4H-carborundum, Si vacancy defect complexed with vanadium on the Si site, 4H polytype, charge -1, spin 1, on the hexagonal site of Si and the quasi-cubic site of Si, about Cs symmetry, nucleus: Si with 4 C at 1.84 to 1.90 Å, 1.84 Å from the atom with the most spin / DD-PBE0 on HSE06 geometries (remark: the isotropic part lacks core polarization) / ²⁹Si a_iso 12.3 MHz / ²⁹Si dipolar hyperfine coupling T (A∥ = a_iso + 2T) 0.13 MHz